[DFT-r2SCAN] orthorhombic NbNiPt₂ (Pmmn, No. 59): reflectance (450 nm) = 59 %, reflectance (550 nm) = 58 %, reflectance (633 nm) = 59 %, reflectance (650 nm) = 58 %
[DFT-r2SCAN] rhombohedral Hf₃Nb₃Sn₂ (R32, No. 155): reflectance (450 nm) = 49 %, reflectance (550 nm) = 55 %, reflectance (633 nm) = 55 %, reflectance (650 nm) = 55 %
[DFT-r2SCAN] tetragonal TbZnSn₂ (P4/nmm, No. 129): reflectance (450 nm) = 59 %, reflectance (550 nm) = 55 %, reflectance (633 nm) = 54 %, reflectance (650 nm) = 53 %
[DFT-r2SCAN] tetragonal Ca₂MgAu₃Al₄ (P4̄m2, No. 115): reflectance (450 nm) = 45 %, reflectance (550 nm) = 58 %, reflectance (633 nm) = 69 %, reflectance (650 nm) = 70 %
[DFT-r2SCAN] tetragonal Sr₂Cu₄InGe₃ (P4̄m2, No. 115): reflectance (450 nm) = 31 %, reflectance (550 nm) = 56 %, reflectance (633 nm) = 63 %, reflectance (650 nm) = 63 %
[r2SCAN+rVV10] tetragonal CaLa₄Se₅ (I4/m, No. 87): reflectance (450 nm) = 10 %, reflectance (550 nm) = 22 %, reflectance (633 nm) = 20 %, reflectance (650 nm) = 25 %
[DFT-r2SCAN] tetragonal Pd₅AuZn₄ (P4/mmm, No. 123): reflectance (450 nm) = 50 %, reflectance (550 nm) = 56 %, reflectance (633 nm) = 64 %, reflectance (650 nm) = 65 %
[DFT-r2SCAN] monoclinic LaNiAu (C2/m, No. 12): reflectance (450 nm) = 51 %, reflectance (550 nm) = 55 %, reflectance (633 nm) = 55 %, reflectance (650 nm) = 55 %
[DFT-r2SCAN] tetragonal SrIrAlSi₂ (I4̄m2, No. 119): reflectance (450 nm) = 47 %, reflectance (550 nm) = 48 %, reflectance (633 nm) = 51 %, reflectance (650 nm) = 50 %
[DFT-r2SCAN] Y3IrPd2Sn3 (P-62m): reflectance (450 nm) = 42 %, reflectance (550 nm) = 47 %, reflectance (633 nm) = 46 %, reflectance (650 nm) = 45 %
[DFT-r2SCAN] trigonal CaIn₆Sn₂ (P3̄m1, No. 164): reflectance (450 nm) = 82 %, reflectance (550 nm) = 84 %, reflectance (633 nm) = 84 %, reflectance (650 nm) = 84 %
[DFT-r2SCAN] tetragonal HfNbGe₂Sb₂ (P4mm, No. 99): reflectance (450 nm) = 55 %, reflectance (550 nm) = 52 %, reflectance (633 nm) = 50 %, reflectance (650 nm) = 49 %
[DFT-r2SCAN] cubic Sr₃Ru₄Ge₄ (I4̄3m, No. 217): reflectance (450 nm) = 38 %, reflectance (550 nm) = 42 %, reflectance (633 nm) = 42 %, reflectance (650 nm) = 40 %
[DFT-r2SCAN] trigonal YMgZn₂Ga₂ (P3̄m1, No. 164): reflectance (450 nm) = 60 %, reflectance (550 nm) = 56 %, reflectance (633 nm) = 53 %, reflectance (650 nm) = 53 %
[DFT-r2SCAN] rhombohedral Ti₂BiS (R3m, No. 160): reflectance (450 nm) = 49 %, reflectance (550 nm) = 50 %, reflectance (633 nm) = 58 %, reflectance (650 nm) = 59 %
[DFT-r2SCAN] monoclinic IrPd₃Sn₄ (Pm, No. 6): reflectance (450 nm) = 52 %, reflectance (550 nm) = 56 %, reflectance (633 nm) = 56 %, reflectance (650 nm) = 56 %
[DFT-r2SCAN] orthorhombic Sc₄IrGa₃ (Pmm2, No. 25): reflectance (450 nm) = 42 %, reflectance (550 nm) = 49 %, reflectance (633 nm) = 56 %, reflectance (650 nm) = 57 %
[r2SCAN+rVV10] trigonal LaZn₂Sb₂ (P3̄m1, No. 164): reflectance (450 nm) = 44 %, reflectance (550 nm) = 46 %, reflectance (633 nm) = 45 %, reflectance (650 nm) = 46 %
[DFT-r2SCAN] LiPt3B (P-62m): reflectance (450 nm) = 56 %, reflectance (550 nm) = 54 %, reflectance (633 nm) = 56 %, reflectance (650 nm) = 57 %
[DFT-r2SCAN] orthorhombic Ni₂TeSe (Amm2, No. 38): reflectance (450 nm) = 45 %, reflectance (550 nm) = 57 %, reflectance (633 nm) = 58 %, reflectance (650 nm) = 59 %
[DFT-r2SCAN] HfCrSi (P-62m): reflectance (450 nm) = 48 %, reflectance (550 nm) = 51 %, reflectance (633 nm) = 53 %, reflectance (650 nm) = 54 %
[DFT-r2SCAN] orthorhombic CaMgGa (Pmmn, No. 59): reflectance (450 nm) = 58 %, reflectance (550 nm) = 72 %, reflectance (633 nm) = 68 %, reflectance (650 nm) = 66 %
[DFT-r2SCAN] tetragonal V₇Sn (I4/mmm, No. 139): reflectance (450 nm) = 51 %, reflectance (550 nm) = 52 %, reflectance (633 nm) = 54 %, reflectance (650 nm) = 55 %
[DFT-r2SCAN] pyrite-type palladium diarsenide: reflectance (450 nm) = 57 %, reflectance (550 nm) = 60 %, reflectance (633 nm) = 58 %, reflectance (650 nm) = 58 %
[DFT-r2SCAN] tetragonal Ti₂Ni₉Al (P4/mmm, No. 123): reflectance (450 nm) = 64 %, reflectance (550 nm) = 65 %, reflectance (633 nm) = 67 %, reflectance (650 nm) = 68 %
[DFT-r2SCAN] monoclinic SrAu₁₁Zn (C2/m, No. 12): reflectance (450 nm) = 49 %, reflectance (550 nm) = 64 %, reflectance (633 nm) = 73 %, reflectance (650 nm) = 74 %
[DFT-r2SCAN] orthorhombic CoRhIr (Imm2, No. 44): reflectance (450 nm) = 73 %, reflectance (550 nm) = 73 %, reflectance (633 nm) = 72 %, reflectance (650 nm) = 72 %
[DFT-r2SCAN] cubic La₃Ni₆Zn₂ (Im3̄m, No. 229): reflectance (450 nm) = 58 %, reflectance (550 nm) = 60 %, reflectance (633 nm) = 62 %, reflectance (650 nm) = 63 %
[DFT-r2SCAN] rhombohedral Ti₄InC₂ (R3̄m, No. 166): reflectance (450 nm) = 45 %, reflectance (550 nm) = 46 %, reflectance (633 nm) = 49 %, reflectance (650 nm) = 51 %
[DFT-r2SCAN] Sc6RhAl5 (Cmmm): reflectance (450 nm) = 51 %, reflectance (550 nm) = 55 %, reflectance (633 nm) = 57 %, reflectance (650 nm) = 57 %
[DFT-r2SCAN] Ce2PS (I41/amd): reflectance (450 nm) = 25 %, reflectance (550 nm) = 23 %, reflectance (633 nm) = 23 %, reflectance (650 nm) = 22 %
[DFT-r2SCAN] rhombohedral CaMg₂Au₄Ga (R3̄m, No. 166): reflectance (450 nm) = 75 %, reflectance (550 nm) = 68 %, reflectance (633 nm) = 66 %, reflectance (650 nm) = 67 %